WC gives Ti$_2$Ge in P4/nmm, #129 a DOS within ~0.2 eV of E$_F$ of 0.910 states/eV per atom.
HSE06 gives V$_2$CrFe in Fm$\bar{3}$m, #225 a DOS within ~0.2 eV of E$_F$ of 0.222 states/eV per atom and an average band velocity magnitude at E$_F$ of 4.290 10⁵ m/s.
r2SCAN-L gives HfRhIrSn in F-43m a DOS within ~0.2 eV of E$_F$ of 0.782 states/eV per atom and an average band velocity magnitude at E$_F$ of 3.501 10⁵ m/s.
PBEsol predicts that TiAlCu$_2$ in P4/nmm, #129 (using the TiNiCu$_2$ cell parameters) has a DOS within ~0.2 eV of E$_F$ of 0.528 states/eV per atom.
N12 predicts that SnCd$_3$Se$_2$Te$_2$ in R3m, #160 (using the SnGe$_3$Se$_2$Te$_2$ cell parameters) has a DOS within ~0.2 eV of E$_F$ of 0.200 states/eV per atom.
SG4 predicts that C$_5$Ge$_2$Si$_3$ in Imm2, #44 has a DOS within ~0.2 eV of E$_F$ of 0.307 states/eV per atom.
PBEsol predicts that ruthenium monoboride in Immm, #71 has a DOS within ~0.2 eV of E$_F$ of 0.294 states/eV per atom, an average band velocity magnitude at E$_F$ of 6.438 10⁵ m/s, a Hill shear modulus of 158.2 GPa, a Hill Young's modulus E$_H$ of 406.3 GPa, a total-energy difference E − E_P$\bar{6}$m2 of 22.79 meV atom⁻¹ and a ν$_H$ of 0.284.
HSE06 gives Mo2P3 in P-6m2 (+1.5% biaxial strain in the (0001) plane) a DOS within ~0.2 eV of E$_F$ of 0.142 states/eV per atom, a strain energy E$_s$ of 6.648 meV atom⁻¹ and a mean in-plane stress σ$_∥$ (positive = tensile) of 4.546 GPa.
WC gives orthorhombic copper germanium selenide in Imm2, #44 ((010) biaxial strain, ε$_∥$ = +1%, ε$_⊥$ = 0) a DOS within ~0.2 eV of E$_F$ of 0.174 states/eV per atom.
HSE06 predicts that TaOsP in P$\bar{6}$2m, #189 has a DOS within ~0.2 eV of E$_F$ of 0.558 states/eV per atom.
PBEsol predicts that TaPt in Pmma, #51 has a DOS within ~0.2 eV of E$_F$ of 0.804 states/eV per atom and an average band velocity magnitude at E$_F$ of 3.948 10⁵ m/s.
r2SCAN+rVV10 gives TiNbNi$_2$Zn$_2$ in P$\bar{3}$m1, #164 ([1$\bar{1}$00] axis strained uniaxially by +2%) a DOS within ~0.2 eV of E$_F$ of 0.418 states/eV per atom, a strain energy E$_s$ of 3.755 meV atom⁻¹ and a uniaxial stress (tension positive) of 4.500 GPa.
PBEsol predicts that InAl$_3$P$_3$Bi in P3m1, #156 (P = 1.5 GPa) has a DOS within ~0.2 eV of E$_F$ of 0.118 states/eV per atom.
LDA+SOC gives Sc$_3$Pt$_2$Ga in P4/mmm, #123 a DOS within ~0.2 eV of E$_F$ of 0.571 states/eV per atom.
PBEsol gives BaY$_3$Pd in Pm$\bar{3}$m, #221 a DOS within ~0.2 eV of E$_F$ of 1.446 states/eV per atom, a Hill shear modulus of 20.63 GPa, a Hill Young's modulus E$_H$ of 53.72 GPa, a C$_{11}$ of 80.28 GPa, a C$_{12}$ of 27.71 GPa and a C$_{44}$ of 17.53 GPa.
N12 predicts that TiCuB in Cmcm, #63 ((001) biaxial strain, ε = -0.75%) has a DOS within ~0.2 eV of E$_F$ of 0.365 states/eV per atom, a strain energy E$_s$ of 1.586 meV atom⁻¹ and a mean in-plane stress σ$_∥$ (positive = tensile) of -2.937 GPa.
HSE06 gives elemental tantalum in Im$\bar{3}$m, #229 ([111] axis strained uniaxially by +1.2%) a DOS within ~0.2 eV of E$_F$ of 1.080 states/eV per atom, an average band velocity magnitude at E$_F$ of 6.999 10⁵ m/s, a strain energy E$_s$ of 1.485 meV atom⁻¹ and a uniaxial stress (tension positive) of 2.430 GPa.
PBEsol predicts that Pt4AuCu in P4/mmm has a DOS within ~0.2 eV of E$_F$ of 1.229 states/eV per atom, a Hill shear modulus of 60.33 GPa, a Hill Young's modulus E$_H$ of 167.3 GPa, a C$_{11}$ of 383.5 GPa, a C$_{12}$ of 160.4 GPa and a C$_{13}$ of 211.1 GPa.
LDA predicts that W$_2$TiC$_3$ in I4/mmm, #139 has a DOS within ~0.2 eV of E$_F$ of 0.401 states/eV per atom.
r2SCAN gives MgSc2Ga in Fm-3m a DOS within ~0.2 eV of E$_F$ of 0.650 states/eV per atom, an average band velocity magnitude at E$_F$ of 3.045 10⁵ m/s, a direction-averaged Drude plasma frequency of 3.030 eV and a product of resistivity and electron mean free path, averaged over directions of 18.38 10⁻¹⁶ Ω m².
r2SCAN+rVV10 gives Sr2NiCuSb2 in P-6m2 (+2.4% biaxial strain in the (0001) plane) a DOS within ~0.2 eV of E$_F$ of 0.686 states/eV per atom, a strain energy E$_s$ of 13.86 meV atom⁻¹ and a mean in-plane stress σ$_∥$ (positive = tensile) of 3.383 GPa.
r2SCAN predicts that CaEr2S3 in P-3m1 has a DOS within ~0.2 eV of E$_F$ of 1.674 states/eV per atom, a spin polarization near the Fermi level of -89.74 % and a maximum site-projected spin moment of 2.434 μB.
vdW-DF-cx predicts that BaLaTe2 in R-3m (-1% biaxial strain in the (0001) plane) has a DOS within ~0.2 eV of E$_F$ of 0.478 states/eV per atom, an average band velocity magnitude at E$_F$ of 5.461 10⁵ m/s, a strain energy E$_s$ of 1.213 meV atom⁻¹ and a mean in-plane stress σ$_∥$ (positive = tensile) of -0.521 GPa.
r2SCAN gives Y$_2$NBi in P4/nmm, #129 a DOS within ~0.2 eV of E$_F$ of 0.068 states/eV per atom, a Hill shear modulus of 27.19 GPa, a Hill Young's modulus E$_H$ of 72.90 GPa, a C$_{11}$ of 121.4 GPa, a C$_{12}$ of 114.0 GPa and a C$_{13}$ of 24.47 GPa.